Simulation summary

Ag2BaSeSnTe3 (P1)
functional: r²SCAN with spin–orbit coupling
valence-band spin-splitting energy: 59 meV
spin-splitting parameter α of the valence band: 0.66 eV Å
spin splitting ΔCB: 39 meV
spin-splitting strength α in the conduction band: 0.72 eV Å

MgMn2O9P2 (Pnma)
functional: r²SCAN+U
mean Bader basin volume V_Bader of Mg: 5.7 Å^3
mean Bader basin volume V_Bader of Mn: 8.1 Å^3
mean Bader basin volume V_Bader of P: 2.7 Å^3
mean Bader basin volume V_Bader of O: 14.7 Å^3

GdO2Rb (R-3m)
functional: DFT-r2SCAN
Pugh's ratio B/G: 1.74
longitudinal sound velocity vL: 4.78 km s⁻¹
S-wave velocity VS: 2.73 km s⁻¹
average sound velocity: 3.03 km s⁻¹
characteristic Debye temperature Θ: 346 K
κ_min: 0.84 W m⁻¹ K⁻¹

KO5OsSr2 (Immm)
functional: r²SCAN shifted to the HSE06 gap
theoretical E_onset − Eg: 0.08 eV
direct absorption onset at α = 10 μm⁻¹: 2.77 eV
α at 589 nm (direct transitions only): 0.00 per μm
η_max of an ideal 0.5 μm thick solar cell (direct transitions only): 8.4 %

BaO6Pa2 (P-3m1)
functional: DFT-r2SCAN
effective hole mass parallel to the ab plane: 3.2 m0
hole effective mass along [001]: 1.8 m0

PdPt6Ge (Fmmm)
functional: DFT-r2SCAN
palladium 4d occupation number per atom: 9.2
centroid of the occupied Pd 4d PDOS (EF = 0): -3.09 eV
platinum 5d occupation number per atom: 9.0
centroid of the occupied Pt 5d PDOS (EF = 0): -3.29 eV
germanium 4s occupation number per atom: 1.5
centroid of the occupied Ge 4s PDOS (EF = 0): -9.21 eV

AgBa3Sn3 (C2/m)
functional: DFT-r2SCAN
Ag-site Vzz: 13.7 ×10²¹ V/m²
quadrupole asymmetry parameter for silver: 0.12

Cu2O11Ta4 (C2/c)
functional: DFT-r2SCAN
Pugh's ratio B/G: 4.40
longitudinal sound velocity vL: 5.58 km s⁻¹
S-wave velocity VS: 2.33 km s⁻¹
average sound velocity: 2.64 km s⁻¹
characteristic Debye temperature Θ: 340 K
κ_min: 1.1 W m⁻¹ K⁻¹

Ba2CoReO6 (Fm-3m)
functional: DFT-r2SCAN
Curie point Tc: 171 K
magnetic transition temperature (MFA): 272 K
ΘCW: -344 K

CsInUBr6 (P-31c)
functional: r²SCAN+U
NN U–Br separation: 2.80 Å
NN In–Br separation: 3.27 Å
NN Cs–Br separation: 3.65 Å

C4H10CdN6OS2 (P2/c)
functional: r²SCAN with spin–orbit coupling
valence-band spin-splitting energy: 0.00 meV
spin-splitting parameter α of the valence band: 0.00 eV Å
spin splitting ΔCB: 0.00 meV
spin-splitting strength α in the conduction band: 0.00 eV Å

Br10La6Ru (P-1)
functional: r²SCAN+rVV10
NN La–Ru separation: 2.58 Å
NN La–Br separation: 2.97 Å

Al9Pt2Sr (I41/amd)
functional: DFT-r2SCAN
ε2 at 0.5 eV excluding the intraband (Drude) term: 95
ε2 at 0.75 eV excluding the intraband (Drude) term: 66
ε2 at 1 eV excluding the intraband (Drude) term: 55
ε2 at 1.25 eV excluding the intraband (Drude) term: 46
ε2 at 1.5 eV excluding the intraband (Drude) term: 36
ε2 at 2 eV excluding the intraband (Drude) term: 26

Cl8Na2PbRe (P2/m)
functional: r²SCAN+rVV10 shifted to the HSE06 gap
n(0): 1.94
electronic contribution to the dielectric constant: 3.75
index of refraction n for 589 nm light: 2.08
birefringence Δn at long wavelengths: 0.161
birefringence at a wavelength of 589 nm: 0.356
direct absorption onset at α = 1 μm⁻¹: 2.37 eV

Al7Zr6 (R-3m)
functional: DFT-r2SCAN
G: 90.0 GPa
Young's modulus: 214 GPa
Poisson's ratio σ: 0.19
calculated density: 5.01 g cm⁻³
bulk modulus (K): 116 GPa
universal anisotropic index: 0.04

ScMg2Al (Pmmm)
functional: DFT-r2SCAN
g(EF): 0.43 per eV per atom

Cl5I2Nb (I4mm)
functional: r²SCAN+rVV10
volume magnetization μ0M: 0.008 T
spin polarisation at the Fermi level: -31 %

NaScSnBr6 (P-31c)
functional: r²SCAN+rVV10
E_above_hull: 40 meV atom⁻¹
atomisation energy per atom: 3.47 eV per atom
calculated density: 4.05 g cm⁻³
heat of formation with spin-orbit effects included: -1.499 eV per atom

F4PdTl2 (I4/mmm)
functional: DFT-r2SCAN
E_above_hull: 26 meV atom⁻¹
atomisation energy per atom: 3.40 eV per atom
calculated density: 7.77 g cm⁻³
heat of formation with spin-orbit effects included: -1.664 eV per atom

BFeNO (P4/nmm)
functional: DFT-r2SCAN
mean Bader basin volume V_Bader of Fe: 9.5 Å^3
mean Bader basin volume V_Bader of B: 1.8 Å^3
mean Bader basin volume V_Bader of O: 10.9 Å^3
mean Bader basin volume V_Bader of N: 11.0 Å^3

Sr2PdGa3Sn4 (P-4m2)
functional: DFT-r2SCAN
width of the energy range where the principal components of Re ε differ in sign: 0.00 eV
average interband ε₂ between 800 and 2500 nm: 32

AsCaPd (I41md)
functional: DFT-r2SCAN
bare conduction-electron plasma energy Ep: 3.85 eV
minimum unscreened ħω_p over polarizations: 3.49 eV
energy of the lowest plasmon mode: 1.32 eV
width of the transparent window on the high-energy side of the plasmon: 0.00 eV
negative of the ratio of the real to the imaginary part of the permittivity at 633 nm: 0.00
αs (opaque sample): 51 %

Ba3Nb16O23 (Cmmm)
functional: DFT-r2SCAN
g(EF): 0.17 per eV per atom

Ca2HfRh4As3 (P-4m2)
functional: DFT-r2SCAN
average interband ε₂ between 800 and 2500 nm: 26